Q: What does harmonic transition-state theory on optB88-vdW//rev-vdW-DF2 give for the dissociation of adsorbed CH3CH2I into adsorbed C2H5 and I on Rh(111) (remark: the same calculation in rev-vdW-DF2 missed its lab check on barriers)?
A: The log10 of the forward rate constant in s⁻¹ (200 °C) is 9.5, the log10 of the forward rate constant in s⁻¹ (300 °C) is 10.1, the log10 of the forward rate constant in s⁻¹ (400 °C) is 10.6, the log10 of the backward rate constant in s⁻¹ (300 °C, per site at unit coverages) is -0.7 and the log10 of the reaction probability per collision from the gas (300 °C) is 0.0.

Task: estimate the harmonic transition-state theory on r²SCAN+rVV10//rev-vdW-DF2 result for the dissociation of adsorbed CH3N into adsorbed CH2N and H on Ru(10-11) (remark: the same calculation in rev-vdW-DF2 missed its lab check on barriers).
Answer: log10 of the forward rate constant in s⁻¹ (200 °C) 6.9, log10 of the forward rate constant in s⁻¹ (300 °C) 7.9, log10 of the forward rate constant in s⁻¹ (400 °C) 8.7 and log10 of the backward rate constant in s⁻¹ (300 °C, per site at unit coverages) 6.3

Task: estimate the harmonic transition-state theory on r²SCAN+rVV10//rev-vdW-DF2 result for the elementary step N2H4* + F* → NH2NH* + HF* on Mo(321) (remark: the same calculation in rev-vdW-DF2 missed its lab check on barriers).
Answer: log10 of the forward rate constant in s⁻¹ (200 °C, per site at unit coverages) -1.2, log10 of the forward rate constant in s⁻¹ (300 °C, per site at unit coverages) 1.4, log10 of the forward rate constant in s⁻¹ (400 °C, per site at unit coverages) 3.2 and log10 of the backward rate constant in s⁻¹ (300 °C, per site at unit coverages) 10.1

Task: estimate the harmonic transition-state theory on optB88-vdW//rev-vdW-DF2 result for the dissociation of adsorbed (CH3)2NNH2 into adsorbed CH3N(CH2)NH2 and H on Ir(111) (remark: the same calculation in rev-vdW-DF2 missed its lab check on barriers).
Answer: log10 of the forward rate constant in s⁻¹ (200 °C) 6.3, log10 of the forward rate constant in s⁻¹ (300 °C) 7.6, log10 of the forward rate constant in s⁻¹ (400 °C) 8.4, log10 of the backward rate constant in s⁻¹ (300 °C, per site at unit coverages) 4.0 and log10 of the reaction probability per collision from the gas (300 °C) 0.0